{"compound": "WTi4", "space_group": "C2/m, No. 12", "method": "r2SCAN meta-GGA", "density [g/cm³]": 7.427, "mean distance to the nearest neighbour [Å]": 2.658, "lattice constant a [Å]": 13.32, "lattice constant b [Å]": 4.517, "lattice constant c [Å]": 2.842, "β of the conventional cell [°]": 101.1}